* single interstitial Na atom in a-Si3N4, +1 charge state, Fermi level at the middle of the gap, averaged over supercells using the most stable site in each: HSE06 on r²SCAN geometries (remark: not checked against measurements; a learned potential made the glass; the guest binds to a flaw of the glass in some cells) dissolution energy with respect to a free Na atom -1.99 eV
* amorphous carbon-doped silicon oxide (SiCOH) with a methyl/Si molar ratio of unity (represented by Si22C22O33H66), one CO molecule, lowest-energy site in one cell, centered 2.7 Å from the nearest atom of the pristine glass, shortest contact O–H 2.52 Å: rev-vdW-DF2 on r²SCAN+rVV10 geometries (remark: not checked against measurements; the glass is a bond-switching model) solution energy E_sol (gas-phase reference, negative = bound) -0.23 eV
* hydrogenated amorphous carbon (a-C:H) with 36% H (modelled as C96H54), one He atom, at one cell's lowest site, centred 2.65 Å from the nearest atom of the undisturbed glass, closest contact He to H 2.65 Å: PBE0-D3(BJ) on r²SCAN+rVV10 geometries (remark: not checked against measurements; the glass is a bond-switching model) solution energy E_sol (gas-phase reference, negative = bound) -0.04 eV
* FSG dielectric (SiOF) with [F] = 7 at.% (Si36F8O68), one HCl molecule, lowest-energy site in one cell, centered 3.12 Å from the nearest atom of the pristine glass, shortest contact H–F 2.01 Å: r²SCAN on r²SCAN+rVV10 geometries (remark: not checked against measurements; the glass is a bond-switching model) solution energy E_sol (gas-phase reference, negative = bound) -0.23 eV
* Ti (P63/mmc), B trapped at a vacancy, B next to 12 Ti, including the vacancy's formation, B taken from B2H6 with release of H2: RPBE on rescaled r²SCAN geometries (remark: not checked against measurements) E_sol (no ZPE) 1.06 eV, energy of solution corrected for zero-point vibrations using r2SCAN frequencies 0.67 eV
* single interstitial Mg atom in a-SiO2, +2 charge state, Fermi level at the middle of the gap, averaged over supercells using the most stable site in each: r²SCAN+rVV10 on r²SCAN geometries (remark: not checked against measurements; a learned potential made the glass) solution energy with respect to elemental bulk Mg -0.24 eV, dissolution energy with respect to a free Mg atom -2.05 eV
* Al3Sc (Pm-3m), Co_Sc: RPBE on r²SCAN geometries (remark: not checked against measurements) solution energy of Co relative to bulk Co and bulk Sc 1.99 eV
* MoSi2 (I4/mmm), Au_Si, rich limits from the elemental reference phases or the onset of spontaneous vacancy formation, neglecting secondary compound phases: PBEsol on r²SCAN geometries (remark: not checked against measurements; may not be converged with the cell's size) heat of solution of bulk gold at the Mo-rich limit 1.83 eV, heat of solution of bulk gold at the Si-rich limit 2.73 eV
* P-doped silica glass (PSG, atomic P/Si = 1/8, Si32P4O74 supercell), one HF molecule, lowest-energy site in one cell, centered 2.35 Å from the nearest atom of the pristine glass, shortest contact H–O 1.47 Å: rev-vdW-DF2 on r²SCAN+rVV10 geometries (remark: not checked against measurements; the glass is a bond-switching model) solution energy E_sol (gas-phase reference, negative = bound) -0.68 eV
* WSi2 (I4/mmm), Pt_i: optB86b-vdW on r²SCAN geometries (remark: not checked against measurements; may not be converged with the cell's size) Pt defect formation energy (reference: elemental bulk Pt) 3.89 eV
* Ni2Al3 (P-3m1), O trapped at a vacancy of Ni, O next to 4 Al, including the vacancy's formation, O taken from O2 gas, removed Ni referred to the pure element: PBEsol on rescaled r²SCAN geometries (remark: not checked against measurements) E_sol (no ZPE) -1.44 eV, energy of solution corrected for zero-point vibrations using r2SCAN frequencies -1.42 eV
* Zr (P63/mmc), H_i, energetically most favorable site, gaseous H2 as the H reservoir: r²SCAN+rVV10 on rescaled r²SCAN geometries E_sol (no ZPE) -0.58 eV, energy of solution corrected for zero-point vibrations using r2SCAN frequencies -0.52 eV
* Al (Fm-3m), N trapped at a vacancy, nitrogen uptake from NH3 with H2 evolution, at a site bordered by 4 Al, counting the cost of creating the vacancy: PBEsol on rescaled r²SCAN geometries (remark: not checked against measurements; a site further from the vacancy may bind it more) E_sol (no ZPE) 1.12 eV, energy of solution corrected for zero-point vibrations using r2SCAN frequencies 0.72 eV
* Ti2AlC (P63/mmc), Ru_Al: RPBE on r²SCAN geometries (remark: not checked against measurements) solution energy of Ru relative to bulk Ru and bulk Al 1.33 eV
* extra Mo atom in PSG with P:Si = 1:8, +1 charge state, Fermi level at the middle of the gap, averaged over supercells using the most stable site in each: HSE06 on r²SCAN geometries (remark: not checked against measurements; the glass is a bond-switching model; this method may prefer other sites) dissolution energy with respect to a free Mo atom -1.99 eV
* Co (Fm-3m), C trapped at a vacancy, ferromagnetic, C next to 5 Co, including the vacancy's formation, C taken from CH4 with release of H2: PBEsol on rescaled RPBE geometries (remark: not checked against measurements) E_sol (no ZPE) 3.38 eV, energy of solution E_sol corrected for zero-point vibrations using RPBE frequencies 2.83 eV
* Sr_i in CDO (SiCOH), CH3/Si = 2/3, +2 charge state, Fermi level at the middle of the gap, averaged over supercells using the most stable site in each: DD-PBE0 on r²SCAN geometries (remark: not checked against measurements; the glass is a bond-switching model) dissolution energy with respect to a free Sr atom -3.97 eV
* Ti2CN (I41/amd), Si_i, ordered phase of the alloy: optB86b-vdW on r²SCAN geometries (remark: not checked against measurements) Si defect formation energy (reference: elemental bulk Si) 6.85 eV
* MoN (Pnma), Ti on Mo's site: RPBE on r²SCAN geometries (remark: not checked against measurements; the perfect host can distort, which makes this less sure) solution energy of Ti relative to bulk Ti and bulk Mo -2.32 eV
* RuTi (Pm-3m), W on Ti's site, rich limits set by the pure elements or spontaneous vacancies, ignoring other compounds: PBEsol on r²SCAN geometries (remark: not checked against measurements) heat of solution of bulk tungsten at the Ru-rich limit 0.25 eV, heat of solution of bulk tungsten at the Ti-rich limit 1.75 eV
* low-density amorphous SiO2, one He atom, lowest-energy site in one cell, centered 3.11 Å from the nearest atom of the pristine glass, shortest contact He–O 3.12 Å: PBE0-D3(BJ) on r²SCAN+rVV10 geometries (remark: not checked against measurements; the glass is a bond-switching model) solution energy E_sol (gas-phase reference, negative = bound) -0.05 eV
* NiAl (Pm-3m), Rh on Al's site: optB86b-vdW on r²SCAN geometries (remark: not checked against measurements) solution energy of Rh relative to bulk Rh and bulk Al 1.17 eV
* TiAl3 (I4/mmm), Cl trapped at a vacancy of Al, lowest-energy Al site, Cl coordinated by 4 Ti and 8 Al, vacancy formation energy included, Cl referenced to Cl2 gas and Al to the pure element: RPBE on rescaled r²SCAN geometries (remark: not checked against measurements) E_sol (no ZPE) 1.56 eV, energy of solution corrected for zero-point vibrations using r2SCAN frequencies 1.58 eV
* single interstitial Sb atom in a-Si2N2O, defect charge 0, energetically preferred site of each cell, arithmetic mean over cells: DD-PBE0 on r²SCAN geometries (remark: not checked against measurements; a learned potential made the glass; the guest binds to a flaw of the glass in some cells; the glass settled further in some cells) dissolution energy with respect to a free Sb atom 0.30 eV
* single interstitial Ru atom in a-HfSiO4, +2 charge state, Fermi level at the middle of the gap, averaged over supercells using the most stable site in each: DD-PBE0 on r²SCAN geometries (remark: not checked against measurements; a learned potential made the glass) dissolution energy with respect to a free Ru atom -3.27 eV
* Ta2C (P-3m1), Si_Ta, rich limits from the elemental reference phases or the onset of spontaneous vacancy formation, neglecting secondary compound phases: PBEsol on r²SCAN geometries (remark: not checked against measurements) heat of solution of bulk silicon at the Ta-rich limit 2.77 eV, heat of solution of bulk silicon at the C-rich limit 1.77 eV
* single interstitial Sc atom in a-Si3N4, defect charge 0, energetically preferred site of each cell, arithmetic mean over cells: DD-PBE0 on r²SCAN geometries (remark: not checked against measurements; a learned potential made the glass; the guest binds to a flaw of the glass in some cells; charge or spin leaves the guest in some cells; the glass settled further in some cells) dissolution energy with respect to a free Sc atom -4.97 eV
* RuAl (Pm-3m), Pt on Al's site, rich limits set by the pure elements or spontaneous vacancies, ignoring other compounds: PBEsol on r²SCAN geometries (remark: not checked against measurements) heat of solution of bulk platinum at the Ru-rich limit 0.51 eV, heat of solution of bulk platinum at the Al-rich limit 1.76 eV
* single interstitial Cu atom in a-Hf2Si2O5N2, defect charge 0, energetically preferred site of each cell, arithmetic mean over cells: PBEsol on r²SCAN geometries (remark: not checked against measurements; a learned potential made the glass; charge or spin leaves the guest in some cells) solution energy with respect to elemental bulk Cu 1.97 eV, dissolution energy with respect to a free Cu atom -2.10 eV
* V2AlC (P63/mmc), Ru_V: RPBE on r²SCAN geometries (remark: not checked against measurements) solution energy of Ru relative to bulk Ru and bulk V 1.09 eV
* amorphous phase of Si4O5N2, one Cl2 molecule, lowest-energy site in one cell, centered 3.03 Å from the nearest atom of the pristine glass, shortest contact Cl–O 2.96 Å: PBE0-D3(BJ) on r²SCAN+rVV10 geometries (remark: not checked against measurements; a learned potential made the glass; for the intact gas, which may also react with the glass) solution energy E_sol (gas-phase reference, negative = bound) -0.48 eV
* extra copper atom in a bond-switched, ordinary-density glassy SiO2 model, +1 charge state, Fermi level at the middle of the gap, averaged over supercells using the most stable site in each: DFT (r2SCAN) (remark: not checked against measurements; the glass is a bond-switching model) solution energy with respect to elemental bulk Cu 2.12 eV, dissolution energy with respect to a free Cu atom -1.78 eV